2H-MoS₂
functional: G0W0 with spin-orbit coupling
calculated band gap: 1.40 eV

MnNi6Ge (P4/mmm)
functional: r2SCAN
density: 8.95 g cm⁻³
decomposition energy ΔEd (compound minus competing phases): 18 meV atom⁻¹
atomization energy per atom: 4.57 eV atom⁻¹
N(EF): 0.53 per eV per atom